| compound | symmetry | system | method | remark | result |
|---|---|---|---|---|---|
| aqueous [Cr(SO4)(OH)(H2O)4] | - | octahedral, quartet, ligand bound by 1 sulfuryl O; ligand, in any protonation state: sulfate | ωB97M-V/SMD//B3LYP-D4 with no outer waters | - | Wiberg bond order between Cr and the ligand's sulfuryl O 0.45; Cr–OH Wiberg bond index 0.67; smallest Wiberg bond order among the Cr–OH2 bonds 0.27; maximum Cr–OH₂ Wiberg bond index 0.34 |
| CaF2 | Fm-3m | cleavage fracture on (100) planes, CaF2-type lattice, split-layer cleavage with F outermost on each face | r2SCAN | this cut was chosen for its relaxed work, and a flat one may break fewer bonds; on a k-mesh that may miss the band edges | calculated bandgap at a rigid opening displacement of 1.4 Å 5.68 eV; calculated bandgap at a rigid opening displacement of 1.9 Å 5.60 eV; calculated bandgap at a rigid opening displacement of 2.6 Å 5.62 eV; calculated bandgap at a rigid opening displacement of 3.6 Å 5.68 eV |
| Ta substituting for Al at the Σ5 (310)[001] symmetric tilt grain boundary in θ-CuAl2 | - | Al substitutional site, 1.6 Å off the boundary plane, 1 solute/0.91 nm² | r2SCAN | not checked against measurements | solute binding energy relative to a substitutional site in bulk CuAl2, negative if bound 0.08 eV |
| Si vacancy holding 2 added H near the interface of SiO2 on Si0.75Ge0.25(001) with the in-plane lattice of Si | - | at a depth of 3.5 Å in the Si0.75Ge0.25 from interface 1 | HSE06 | one site in one model; a nearby site is lower; a lower state of another sort isn't counted; includes a wider rearrangement of the stack; not checked against measurements | binding energy (positive if bound) relative to 2 separate atoms of interstitial H 8.3 Å into the Si0.75Ge0.25 (Fermi level at the VBM of Si0.75Ge0.25) 3.81 eV; binding energy (positive if bound) relative to 2 separate atoms of interstitial H 8.3 Å into the Si0.75Ge0.25 (Fermi level at mid-gap of Si0.75Ge0.25) 4.69 eV |
| Si–O bond cleavage in Si(OH)3-OSi(OH)3 (a cluster model of SiO2) by HF in aqueous solution | - | no further explicit waters, etchant at 1 mol/L, associative path | PBE0-D3(BJ)/SMD//B3LYP-D4 | this method missed its lab check; the change with temperature is unreliable | log₁₀(k_TST/s⁻¹) per bond (80 °C, [etchant] = 1 M) -2.0 |
| InSb (F-43m) with Si on 1.56% of the Sb sites (2.3×10²⁰ cm⁻³) | - | periodic array of neutral dopants, at the undoped r2SCAN+rVV10 lattice, no spin-orbit coupling | LAK on r²SCAN geometries | the same calculation in HSE06 missed its lab check | BM shift (undoped host, RBA, same hole density p) 0.270 eV; Drude effective mass for an equal density of holes in the rigid bands of the undoped host 0.371 m_0; unscreened ħω_p (undoped host, rigid bands, same hole concentration) 0.916 eV |
| Mo3Si | Pm-3n | Hf solute, rich limits from the elemental reference phases or the onset of spontaneous vacancy formation, neglecting secondary compound phases | RPBE on r²SCAN geometries | the same calculation in r2SCAN missed its lab check | equilibrium activation energy for diffusion by the Mo vacancy mechanism, relative to its most stable site (Mo-rich limit) 4.89 eV; Q (V_Mo mechanism, equilibrium, Si-rich, from the most stable site) 4.48 eV |
| a free-standing (100) film of 6 cation layers cut from β (C2/m) Ga2O3 | - | indexed on a 12.2 × 3.0 × 5.8 Å cell, 2×1 cell, with 5 H2O taken up on each face per 35 Å² cell | one-shot HSE06 on r²SCAN+rVV10 orbitals and geometries | not checked against measurements; some molecules are loosely bound and turn easily; sensitive to the arrangement of H | ionisation energy change ΔIE from the bare film (bulk band-edge reference, two-face average) -1.61 eV |
| non-crystalline In2O3 | - | In atom (neighbours O at 2.11, 2.11, 2.12, 2.18 and 2.19 Å; nearest metal In at 3.24 Å; 2.35 Å from the defect) at an O vacancy (charge +2; the missing O was bonded to 3 In; nearest metals In at 2.2 Å, In at 2.3 Å, In at 2.4 Å, In at 3.1 Å and In at 3.2 Å) | r²SCAN ΔSCF | not checked against measurements; a learned potential made the glass; without the cell's charged background, about 0.2 eV higher per unit of positive charge | In 3d binding energy relative to the average for indium in the defect-free film 0.35 eV |
| diffusion of subsurface B toward the W(110) surface | - | 1.8 B atoms/nm², from the most stable subsurface site within 2.15 Å of the surface to the most stable surface site | RPBE + harmonic transition-state theory on rescaled rev-vdW-DF2 geometries and vibrations | not checked against measurements; a lower route may have been missed | log10 k (k in s⁻¹) at 200 °C -1.1; log10 k (k in s⁻¹) at 300 °C 1.4; log10 k (k in s⁻¹) at 400 °C 3.2 |
| amorphous In-Ga-Zn oxide (In:Ga:Zn = 2:3:1) | - | O atom (neighbours Ga at 1.87 Å (which has 5 O), Ga at 1.92 Å (5 O), Ga at 2.06 Å (5 O), Ga at 2.14 Å (5 O)), defect-free, quenched sample 3, 1 eV broadening, energy scale calibrated to ZnO's measured peak | LAK with a full core hole on r²SCAN geometries | such values missed their lab check; a learned potential made the glass | rising-edge energy at 0.25 Mb in the O K-edge absorption spectrum 533.35 eV; spectral centroid E_c of the oxygen K-edge absorption in the range 528 to 548 eV 539.14 eV; O K-edge XAS peak position (1st of 3 peaks) 535.3 eV; O K-edge absorption peak energy (2nd of 3 peaks) 538.2 eV; position of the 3rd of 3 oxygen K-edge X-ray absorption peaks 541.4 eV |
| sapphire (Al2O3) | - | germanium-germanium pair (Ge_Al–Ge_Al), ground-state structure at each charge state q | HSE06 | the pair may not be bound; not checked against measurements | ΔE_f (q = +2, E_F = E_VBM) at a hydrostatic volume change ΔV/V_0 = -1.5% 101 meV; ΔE_f (q = +2, E_F = E_VBM) at a hydrostatic volume change ΔV/V_0 = +1.5% -95 meV; change in defect formation energy at -2% biaxial strain in the (001) plane for charge state +2, with the Fermi level at the VBM 336 meV; change in defect formation energy at +2% biaxial strain in the (001) plane for charge state +2, with the Fermi level at the VBM 117 meV; E_form(ε = -1%) − E_form(ε = 0), uniaxial σ ∥ [100], q = +2, E_F = E_V, lowest-energy orientation 59 meV; E_form(ε = +1%) − E_form(ε = 0), uniaxial σ ∥ [100], q = +2, E_F = E_V, lowest-energy orientation 20 meV |
| a-GaZnO (Ga:Zn = 5:1) | - | nearest metal to an H on metal at an O vacancy holding one H (charge -1; with two electrons trapped on metals) | LAK ΔSCF on r²SCAN geometries | not checked against measurements; a learned potential made the glass | Zn 2p binding energy shift scatter (1σ, 4 sites where the selected atom is Zn) 0.23 eV |
| α-quartz SiO2 | - | boron in an interstitial position, spin state with total moment 0 μB for defect charge +1 and 1 μB for defect charge 0, metastable form of the defect at charge 0 | DD-r²SCAN + one-dimensional multiphonon theory with HSE06 coupling | one charge is never the lowest (negative U); from an extrapolated curve; near or past the s-wave limit, so it only shows fast capture; such values missed their lab check badly, and real capture can be far faster | direct multiphonon electron capture cross-section at 300 K, charge state +1 2.8e-13 cm² |
| the gas-phase silylation SiBr4 + Si2Cl6 → SiBr3SiCl3 + SiBrCl3 | - | - | ωB97X-D3(BJ) | - | Si-Si distance (new bond in the first product) 2.30 Å; Si-Si Mayer bond order (new bond in the first product) 0.90; q(Si) at the reaction center of product 1 (Hirshfeld) 0.18 e; newly formed Si–Br bond distance in product 2 2.18 Å; MBO(Si–Br) for the new bond in the second product 1.25; q(Si) (Hirshfeld, second product) 0.32 e |
| Sn at the Ir(111)/TaN(0001) coincidence interface with Ta-terminated WC-type TaN | - | substituting on the most compressed Ir site, one solute atom per 1.02 nm², matched at 16:13 surface cells, rotated by 13.9°, TaN strained by 2.7% and 2.7% | r2SCAN | not checked against measurements; an idealized interface, with no sites tried inside the TaN | solute binding energy relative to a substitutional site in bulk Ir, negative if bound -0.02 eV |
| free-standing (100) slab of polar orthorhombic (Pca21) ZrO2 with 6 cation layers | - | 1 Ba_Zr (2nd cation layer) + 1 V_O per 1×2 cell, cell area 51 Å², clean slab, polar axis ∥ [001] | LDA on r²SCAN+rVV10 geometries | not checked against measurements; includes a lasting rearrangement of the host | solution energy per Ba from rock-salt (B1) BaO, precipitating monoclinic ZrO2 0.360 eV per Ba; Δ(E_vac,near − E_vac,far) on doping (faces near to and far from the dopants) -0.02 eV |
| a-InZnO (In:Zn = 5:1) | - | O atom (bonded to 2 In and 2 Zn; 3.60 Å from the defect) at interstitial H (charge -1; as a hydroxyl; nearest metals Zn at 2.5 Å, Zn at 2.6 Å, In at 2.7 Å, In at 2.7 Å and In at 2.8 Å) | HSE06 on r²SCAN geometries | such values missed their lab check; a learned potential made the glass; it may ionize in a larger cell; metals trap two of the electrons, and in HSE06 such forms are almost never as stable as charge +1 | ¹⁷O quadrupolar coupling constant C_Q -2.45 MHz |
| wurtzite GaN | P63mc | interstitial Mo, charge +2, spin 1, about Cs symmetry, nucleus: Ga with 3 N at 1.81 to 2.07 Å, 1 Mo at 2.31 Å and 1 Ga at 2.73 Å, 2.31 Å from the atom with the most spin | PBEsol on HSE06 geometries | the isotropic part lacks core polarization | isotropic hf interaction constant a of ⁶⁹Ga -101 MHz; Ga-69 dipolar hyperfine constant A_dip (A∥ = A_iso + 2A_dip) -0.59 MHz |
| second transition state in the aqueous cleavage of the Si-Si bond of Si(OH)3-Si(SiH3)3 (a cluster model of silicon) by HF | - | 3 further explicit waters, etchant at 1 mol/L, associative path; at this point: Si-Si breaks | B3LYP-D4/C-PCM | - | Si-Si bond distance (bond to the leaving group) 3.082 Å; magnitude of the imaginary vibrational frequency 48 1/cm |
| amorphous GeSe2 | - | one CO molecule, at one cell's bottleneck, centred 2.44 Å from the nearest atom of the undisturbed glass, closest contact C to Se 2.56 Å, at the transition state | r²SCAN+rVV10 | a learned potential made the glass; a lower path may be missing | molecular Bader charge -0.15 e; bond length of the molecule 1.150 Å; max. glass-atom displacement 0.78 Å; strain energy E_strain of the host glass 0.38 eV |
| amorphous mixed oxide of indium, gallium and zinc in the atomic proportions 4:1:1 | - | O atom (bonded to 4 In at 2.08 to 2.32 Å), defect-free, melt-quenched sample 6 | r2SCAN | such values missed their lab check; a learned potential made the glass | ¹⁷O quadrupolar coupling constant C_Q 2.25 MHz; quadrupolar asymmetry parameter η_Q 0.62 |
| amorphous In-Ga-Zn oxide (In:Ga:Zn = 3:1:1) | - | O atom (bonded to 4 In; 3.88 Å from the defect) at an O vacancy (charge +2; the missing O was bonded to 1 In, 1 Ga and 1 Zn; nearest metals In at 2.1 Å, Ga at 2.1 Å, Zn at 2.4 Å, In at 3.2 Å and Ga at 3.3 Å) | HSE06 on r²SCAN geometries | such values missed their lab check; a learned potential made the glass; the sign means little, as η is near 1 | ¹⁷O quadrupolar coupling constant C_Q 3.65 MHz |
| amorphous mixed oxide of indium, gallium and zinc in the atomic proportions 2:1:1 | - | In atom (bonded to 5 O; 3.48 Å from the defect) at an O vacancy (charge +2; the missing O was bonded to 2 In, 1 Ga and 1 Zn; nearest metals In at 2.1 Å, Ga at 2.4 Å, In at 2.7 Å, Zn at 2.7 Å and In at 3.5 Å) | HSE06 on r²SCAN geometries | such values missed their lab check, which had only other elements; a learned potential made the glass | quadrupole coupling constant C_Q of ¹¹⁵In -335 MHz |
| free-standing (10-10) film of 4 cation layers cut from hexagonal (P-3m1) La2O3 | - | Miller indices referred to a 3.9 × 3.9 × 6.1 Å cell, 2×1 surface cell, 2 H2O adsorbed per 48 Å² cell on each surface | HSE06 on r²SCAN+rVV10 geometries | not checked against measurements; sensitive to the arrangement of H | magnitude of the vacuum potential step across the slab 0.21 eV |
| H:Si0.5Ge0.5(100)-(2×1) with both atoms of every dimer singly H-terminated | - | C atom (in C4H12NSi; bonded to 2 H, N and C; one of 2 alike) of the adsorbed product of the step Si-H* + SiH2(NEt2)2 → Si-SiH2(NEt2)* + HNEt2, adsorption density 0.82 nm⁻² | PBEsol ΔSCF on r²SCAN+rVV10 geometries | not checked against measurements; one random arrangement of the alloy; the product may have lower forms | ΔE_B C 1s (ref. C bonded to 2 H, N and C in gaseous BDEAS) -0.70 eV |
| InGaZnO4 | - | recoiling O atom, layered, Ga/Zn-ordered structure, axes b < a < c, bonded to 3 In and 1 Zn, 182-atom cell at 0 K, kicked about 3° off [-100], 30° from pointing at a bonded neighbour, on a line that passes 1.1 Å from the In atom 1.9 Å ahead, one trajectory after a recoil of 17.2 eV | r2SCAN | not checked against measurements; may be off, as a trajectory didn't conserve energy well; may depend on the k-points and the cell's size | trajectory maximum of E_pot − E_pot(perfect crystal) 13.26 eV |
| CH3CHCH3* → CH3CCH3* + H* on Al/Cu-terminated η2-CuAl(001) (axes b < c < a) | - | - | harmonic transition-state theory on r²SCAN+rVV10//rev-vdW-DF2 | the same calculation in rev-vdW-DF2 missed its lab check on barriers | log10 of the forward rate constant in s⁻¹ at 200 °C -2.3; log10 of the forward rate constant in s⁻¹ at 300 °C 0.4; log10 of the forward rate constant in s⁻¹ at 400 °C 2.4; 300 °C reverse rate constant per site at unit coverages, log10(k/s⁻¹) 7.5 |
| bare Rh(111) | - | band of the rock of CH3 bonded to C (mixed with the twist of CH2 bonded to C and two Rh; the 3rd highest in wavenumber of 3 such; one mode per cell) at the reacting site before the step Et* + H* → C2H6 (earlier: C2H6 dissociates at a bond to H), 1.0 nm² cell | PBEsol | such values missed their lab check in r2SCAN+rVV10 | harm. freq. 830 1/cm |
| the aqueous equilibrium [WO2(C2HO4)(C2O4)(OH)]²⁻ + C2H2O4 ⇌ [WO(C2O4)3]²⁻ + 2 H2O | - | ligand, in any protonation state: oxalate | LC-ωPBE-D3(BJ)/SMD//B3LYP-D4 with no outer waters | not checked against measurements, and ωB97M-V/SMD's mean absolute error on binding constants is 9.3 log units | log10(K_eq) at T = 25 °C 1.3 |
| (0001) face of beta-Si3N4 carrying 6.0 NH2 sites and 6.0 NH sites per nm² | - | loss peak (mostly the bend of NH bonded to Hf and Si) in the infrared difference spectrum (after less before, reacting groups only, field normal to the surface, 20 cm-1 line width) of the step N-Hf(NH2)(NEtMe)2* + NH3 → N-Hf(NH2)2(NEtMe)* + HNEtMe (earlier: Hf(NEtMe)4 binds at N-H and loses NEtMe as HNEtMe, then NH3 replaces the grafted group's NEtMe with NH2, releasing HNEtMe), A_cell = 1.5 nm² | r²SCAN+rVV10 | not checked against measurements; the product may have lower forms | lost infrared intensity, normalised to one cell and quoted for a single line of matching height 110 km/mol |
| gas-phase oxidative addition MoHCp(CO)2 + CH3CH2I → MoH(C2H5)CpI(CO)2 | - | - | transition-state theory with Eckart tunneling on PBE0-D3(BJ)//ωB97X-D3(BJ) | the same calculation in ωB97M-V missed its lab check on rates; may be far slower at low pressure; backside and radical paths weren't searched | log10 of the high-pressure-limit rate constant (cm³ molecule⁻¹ s⁻¹) at 100 °C -18.4; log10 of the high-pressure-limit rate constant (cm³ molecule⁻¹ s⁻¹) at 200 °C -17.9; log10 of the high-pressure-limit rate constant (cm³ molecule⁻¹ s⁻¹) at 300 °C -17.4; log10 of the high-pressure-limit rate constant (cm³ molecule⁻¹ s⁻¹) at 400 °C -17.1 |